At the PBEsol level, RhPd3Cu4 (space group I4/mmm) shows a mass per unit volume of 10.89 g/cm^3, an avg. NN distance rNN of 2.551 Å, an a of 4.188 Å, a cell parameter along the c axis of 11.76 Å and a mean distance between the palladium site and the 12 closest atoms of 2.692 Å.